[r2SCAN+rVV10] C14H16O2 (No. 4): average Bader volume of C = 9.0 Å3, average Bader volume of H = 6.3 Å3, average Bader volume of O = 15.4 Å3
[DFT-r2SCAN] SnVSb (No. 69): average Bader volume of V = 12.7 Å3, average Bader volume of Sn = 23.9 Å3, average Bader volume of Sb = 25.7 Å3
[DFT-r2SCAN] Au3PdLa3 (No. 44): average Bader volume of La = 23.2 Å3, average Bader volume of Pd = 23.8 Å3, average Bader volume of Au = 30.0 Å3
[DFT-r2SCAN] Rh2Sc7Te2 (No. 44): average Bader volume of Sc = 13.7 Å3, average Bader volume of Rh = 36.8 Å3, average Bader volume of Te = 36.3 Å3
[r2SCAN+rVV10] AuK2Cl4 (No. 123): average Bader volume of K = 20.4 Å3, average Bader volume of Au = 24.2 Å3, average Bader volume of Cl = 31.3 Å3
[DFT-r2SCAN] Sn3Rh4La2Ge (No. 115): average Bader volume of La = 22.2 Å3, average Bader volume of Rh = 21.9 Å3, average Bader volume of Sn = 20.4 Å3, average Bader volume of Ge = 18.2 Å3
[DFT-r2SCAN] Pd12Zr3Hf (No. 123): average Bader volume of Hf = 12.4 Å3, average Bader volume of Zr = 12.5 Å3, average Bader volume of Pd = 17.1 Å3
[DFT-r2SCAN] Pt2Ge (I4/mmm): average Bader volume of Pt = 19.4 Å3, average Bader volume of Ge = 11.1 Å3
[DFT-r2SCAN] Cu4Y4Tl2S9 (No. 12): average Bader volume of Tl = 28.3 Å3, average Bader volume of Y = 14.2 Å3, average Bader volume of Cu = 13.5 Å3, average Bader volume of S = 26.5 Å3
[DFT-r2SCAN] SnCu14Ni (No. 38): average Bader volume of Ni = 12.0 Å3, average Bader volume of Cu = 11.7 Å3, average Bader volume of Sn = 15.6 Å3
[r2SCAN+rVV10] Na3LiTh2Se6 (C2/m): average Bader volume of Na = 9.7 Å3, average Bader volume of Li = 4.4 Å3, average Bader volume of Th = 21.7 Å3, average Bader volume of Se = 39.6 Å3
[r2SCAN+rVV10] C7H8BBrO3 (No. 2): average Bader volume of C = 10.3 Å3, average Bader volume of H = 5.1 Å3, average Bader volume of B = 2.0 Å3, average Bader volume of O = 16.4 Å3, average Bader volume of Br = 38.3 Å3
[DFT-r2SCAN] Ga3Pt4IrLa2 (No. 115): average Bader volume of La = 20.5 Å3, average Bader volume of Ir = 20.9 Å3, average Bader volume of Pt = 22.6 Å3, average Bader volume of Ga = 13.6 Å3
[r2SCAN+rVV10] Cs2KCu3P2 (R-3m): average Bader volume of Cs = 35.1 Å3, average Bader volume of K = 24.2 Å3, average Bader volume of Cu = 20.2 Å3, average Bader volume of P = 30.8 Å3
[r2SCAN+rVV10] Rb5Nb2S4Br9 (Immm): average Bader volume of Rb = 28.4 Å3, average Bader volume of Nb = 12.4 Å3, average Bader volume of S = 24.8 Å3, average Bader volume of Br = 38.3 Å3
[r2SCAN+rVV10] C26H34N8NiO6S2 (No. 2): average Bader volume of N = 11.3 Å3, average Bader volume of H = 5.9 Å3, average Bader volume of Ni = 8.6 Å3, average Bader volume of C = 9.3 Å3, average Bader volume of O = 15.8 Å3, average Bader volume of S = 33.5 Å3
[r2SCAN+rVV10] C14H6AgN7O3 (No. 8): average Bader volume of Ag = 20.8 Å3, average Bader volume of C = 9.8 Å3, average Bader volume of O = 15.9 Å3, average Bader volume of N = 17.4 Å3, average Bader volume of H = 5.4 Å3
[DFT-r2SCAN] ZnAu4Mg2Sr (No. 166): average Bader volume of Sr = 19.9 Å3, average Bader volume of Mg = 6.2 Å3, average Bader volume of Au = 30.1 Å3, average Bader volume of Zn = 12.1 Å3
[r2SCAN+rVV10] AgSb2 (No. 164): average Bader volume of Ag = 21.2 Å3, average Bader volume of Sb = 27.1 Å3
[r2SCAN+rVV10] SnLi2Cs2I6 (No. 12): average Bader volume of Cs = 43.6 Å3, average Bader volume of Li = 4.4 Å3, average Bader volume of Sn = 25.1 Å3, average Bader volume of I = 59.3 Å3
[DFT-r2SCAN] Zr2Rh5Ga (Pbam): average Bader volume of Zr = 11.9 Å3, average Bader volume of Rh = 17.2 Å3, average Bader volume of Ga = 12.5 Å3
[DFT-r2SCAN] Na2Cr2O7 (P-1): average Bader volume of Na = 8.9 Å3, average Bader volume of Cr = 7.2 Å3, average Bader volume of O = 17.6 Å3
[DFT-r2SCAN] orthorhombic potassium cyanide (No. 59): average Bader volume of K = 21.8 Å3, average Bader volume of C = 19.9 Å3, average Bader volume of N = 24.6 Å3
[DFT-r2SCAN] AlScF6 (No. 225): average Bader volume of Sc = 8.1 Å3, average Bader volume of Al = 3.0 Å3, average Bader volume of F = 15.3 Å3